Calculated properties

Compound  Symmetry  Case  Functional  Remark  Result
CoPd2Ni  Pmm2  -  DFT-PBE  -  density of states within about 0.4 eV of the Fermi level 1.202 states/eV per atom; spin polarisation near the Fermi level -64.07 %; largest spin moment on one atom 1.933 μB
B4 Nb1 Ti3  Pm  neutral niobium antisite on the titanium site (Nb_Ti) (site 2 of 3), (010) biaxial strain ε = -2.4% (indexed on the ordered crystal's axes), 32 atoms per cell  DFT-PBEsol  -  density of states within about 0.4 eV of the Fermi level 0.452 states/eV per atom
Mo1 Si4 W1  Cmme  -  WC  -  density of states within about 0.4 eV of the Fermi level 0.124 states/eV per atom
Mo1 Se4 Sn1  P-6m2  tin-site antimony (Sb_Sn), site fraction 1/4  DFT (LDA)  -  density of states within about 0.4 eV of the Fermi level 0.352 states/eV per atom
Nb2TiC3  P-3m1  N substituting for C (next to 6 Nb), 16.7% N  DFT-PBEsol  -  density of states within about 0.4 eV of the Fermi level 0.372 states/eV per atom
Se4 Ti1 Zr1  P2/m  zirconium-site bismuth (Bi_Zr), biaxial ε∥ = +2.4% on (100), doping level 1/4  optB88-vdW  -  density of states within about 0.4 eV of the Fermi level 0.220 states/eV per atom
C2 Nb1 Ti1  P4/mmm  neutral carbon vacancy (V_C) (next to 4 Nb and 2 Ti), simulation box of 32 atoms  DFT (r2SCAN)  -  density of states within about 0.4 eV of the Fermi level 0.279 states/eV per atom
C3 Ge1 Pb4  P-4m2  carbon-site boron (B_C) (site 1 of 2), 8.33% B doping  DFT (r2SCAN)  doubtful: the average over energy may be far from the value at the Fermi level itself, and can even change the other way  density of states within about 0.4 eV of the Fermi level 0.157 states/eV per atom
N5 Nb3 P1 Ta3  C2  -  DFT-PBEsol  -  density of states within about 0.4 eV of the Fermi level 0.105 states/eV per atom; energy of mixing from TaNbP2 and TaNbN2 in the C2 structure 176.3 meV/atom
Hf2TiC3  Immm  -  DFT (LDA)  -  density of states within about 0.4 eV of the Fermi level 0.157 states/eV per atom
O1 Zr3  P6_322  neutral oxygen vacancy (V_O), simulation box of 24 atoms  DFT-PBEsol  -  density of states within about 0.4 eV of the Fermi level 0.738 states/eV per atom
C1 Mo3 N3 Ti1  P3m1  -  SCAN  -  density of states within about 0.4 eV of the Fermi level 0.319 states/eV per atom